First-principles data

formula & symmetry & functional & net magnetic moment μ [Bohr magnetons per atom] & measured \\
\hline
monoclinic Gd$_5$Pd$_2$ & C2/c, monoclinic & r²SCAN & 5.71 & Gd5Pd2 (Fd-3m): saturation moment per atom 4.93 μB \\
CdSiP$_2$ chalcopyrite & - & r²SCAN+rVV10 & 0.00 & - \\